Calculated properties

1. wurtzite boron phosphide [No. 186], Au substitutional on B, 1-in-36 replacement: r2SCAN+D3(BJ)-ATM ΔE_sub 4.55 eV
2. Co4Mn3Si [No. 139], Ti substitutional on Mn (site 1 of 2), 1-in-12 replacement: vdW-DF2 (remark: doubtful: it includes the strain energy of another functional's geometry) ΔE_sub -1.06 eV
3. In2Ga3PAs4 [Cm], Cd substituting for In (next to 3 As and 1 P), 1 in 6: GGA-PBEsol ΔE_sub 0.65 eV
4. Ti3ZrGe3Si5 [No. 3], In substitutional on Ge (next to 2 Ge, 3 Si, 3 Ti and 2 Zr), 1-in-9 replacement: HSE ΔE_sub 1.50 eV
5. Ni8N [No. 225], Fe substitutional on Ni (13-fold site), 1-in-32 replacement: PET-OMat-S (machine-learned potential) ΔE_sub -0.31 eV
6. anti-NiAs-type niobium nitride, F substitutional on N, 1-in-18 replacement: DFT-LDA (remark: doubtful: it includes the strain energy of another functional's geometry) ΔE_sub 2.34 eV
7. MoGa3 [P42/mnm], Li substituting for Ga (3-fold site), 1 in 24: DFT-LDA (remark: doubtful: it includes the strain energy of another functional's geometry) ΔE_sub 1.06 eV
8. Ti3Si [No. 223], Nb substitutional on Ti, 1-in-24 replacement: PET-OMAD-S (machine-learned potential) ΔE_sub 0.09 eV
9. Ca2AgSi3 [Fmmm], Pd substituting for Ag, 1 in 4: GGA-PBEsol ΔE_sub -1.28 eV
10. AuGeAs2 [No. 122], Cu substitutional on Au, 1-in-8 replacement: r2SCAN+SOC (remark: doubtful: it includes the strain energy of another functional's geometry) ΔE_sub -0.15 eV
11. AlHg2AgSe4 [No. 121], Zn substitutional on Hg, 1-in-8 replacement: DFT-LDA (remark: doubtful: it includes the strain energy of another functional's geometry) ΔE_sub -0.93 eV
12. Ti2NbIn [Fm-3m], Mn substituting for Ti, 1 in 16: GGA-PBEsol ΔE_sub 0.70 eV
13. MoP2 (molybdenum diphosphide) [No. 36], vanadium substitutional on Mo, 1-in-12 replacement: r²SCAN ΔE_sub -0.08 eV
14. Al2InScN4 [No. 12], Hg substitutional on Al, 1-in-8 replacement: MACE-MPA-0 (machine-learned potential) ΔE_sub 5.98 eV
15. AlIn3N3As [No. 156], Sn substitutional on As, 1-in-4 replacement: HSE (remark: doubtful: it includes the strain energy of another functional's geometry) ΔE_sub 2.37 eV
16. Ni5Pt3Ge3Si5 [No. 8], Ag substitutional on Ni (next to 3 Ge, 3 Ni, 1 Pt and 3 Si), 1-in-10 replacement: r²SCAN ΔE_sub 2.25 eV
17. Co3WTi4 [No. 123], Hf substitutional on Ti (next to 4 Co, 6 Ti and 4 W), 1-in-16 replacement: r2SCAN+SOC (remark: doubtful: it includes the strain energy of another functional's geometry) ΔE_sub 0.41 eV
18. CuAu-ordered copper aluminum disulfide, O substitutional on S, 1-in-32 replacement: r2SCAN+rVV10 ΔE_sub -1.59 eV
19. Mg2Rh5ZnB2 [P4/mbm], Cd substituting for Mg, 1 in 8: GGA-PBEsol ΔE_sub 1.03 eV
20. Ag3Sr5 [No. 69], La substitutional on Sr (4-fold site), 1-in-20 replacement: PET-OMat-S (machine-learned potential) ΔE_sub 0.41 eV
21. pyrite-type PdN2 [Pa-3], Ir substituting for Pd, 1 in 16: MS-B86bl (remark: doubtful: it includes the strain energy of another functional's geometry) ΔE_sub 0.24 eV
22. orthorhombic silver aluminate, Nb substitutional on Ag, 1-in-8 replacement: HSE (remark: doubtful: it includes the strain energy of another functional's geometry) ΔE_sub 0.55 eV
23. ZrHf4S5Se5 [No. 8], Bi substitutional on Se (site 5 of 5), 1-in-10 replacement: HSE06+D3(BJ) ΔE_sub 3.02 eV
24. Y4SeS2 [No. 166], P substitutional on S, 1-in-8 replacement: r2SCAN+SOC ΔE_sub 0.63 eV